First-principles data

Crystal, Space group, Theory, Remark, top zone-centre optical mode [cm⁻¹]
Bi4SbO4I, C2/m, MACE-MPA-0 (machine-learned potential), without LO-TO splitting, 435